Computed values

According to DFT-PBEsol, the Ni_Li defect (3-fold site) in hexagonal Li-Ca-Sn compound LiCaSn [P-6m2] (1 in 12) has an energy of substitution of 1.09 eV.
At the PET-OMAD-S (machine-learned potential) level, the Pb_In defect (site 1 of 2) in trigonal indium gallium aluminum antimonide (In2GaAlSb4) [P3m1] (under -2.4% of biaxial strain in the (0001) plane (on the ordered crystal's own axes), 1 in 8) shows an energy of substitution of 0.77 eV.